DFT results

* amorphous SiO2 surface bearing 4.1 OH groups per nm², bis(cyclopentadienyl)dimethylhafnium adsorbed on a full inhibitor layer of acetic acid (bound by AcOH + OH* → C2H3O2* + H2O; 3.4 per nm²), 1.45 nm² cell: r²SCAN+rVV10 (remark: one patch of a glass that a learned potential made; the slab has a lower form) closest approach of the molecule's H to any inhibitor O atom 2.60 Å, height of the precursor's Hf relative to the undisturbed layer's topmost non-H atom 1.0 Å, net molecular charge in the adsorbed state (Bader partitioning) 0.03 e